Calculated properties

[DFT-r2SCAN] ordered LuIn1.5Ga1.5N4 in P3m1: hole effective mass (harmonic mean over directions) = 0.445 m_0
[MN15] Bi2Pb2STe4 in R3m: theoretical VBM–CBM gap = 1.6 eV
[optPBE-vdW] ordered KLiTe0.75Se0.25 in Pm: formation energy per atom = -1.2 eV per atom
[SevenNet-l3i5 (machine-learned potential)] CoGeTa in P4/nmm, uniaxial [001] strain of +0.75%: atomic volume = 14 A^3/atom
[rigid-ion Morse (force field)] Ba2O3Sr in Cmcm, pressure: 1.5 GPa: atomic volume = 19 A^3/atom
[optB88-vdW] CsLaTe2 in R-3m: bulk elastic modulus = 28 GPa
[DFT-PBEsol] AlGeTi in P-62m, same cell size and shape as ScAlGe: electronic DOS in a window of about ±0.2 eV centered on the Fermi energy = 0.887 states/eV per atom, spin polarization around the Fermi energy = 7.63 %, highest spin magnetic moment among all atomic sites = 0.141 μ_B
[DFT (LDA)] AgBaO2 in P4/mmm: electronic DOS in a window of about ±0.2 eV centered on the Fermi energy = 0.184 states/eV per atom, ⟨vF⟩ = 7.270 10⁵ m/s
[AM05] CaLiLuS3 in C2/m: theoretical VBM–CBM gap = 1.5 eV
[DFT-r2SCAN] niobium diphosphide in C2/m, (001) in-plane biaxial strain of -1%: distance from phosphorus to the furthest atom in its first coordination sphere = 2.857 angstrom, strain perpendicular to the (001) plane = 0.713 %
[DFT (LDA)] Al3Pt2 in P-3m1: electronic DOS in a window of about ±0.2 eV centered on the Fermi energy = 0.170 states/eV per atom
[DFT-r2SCAN] Co5Cr in P-62m, same cell size and shape as CrIr5 (remark: doubtful): theoretical VBM–CBM gap = 0.0 eV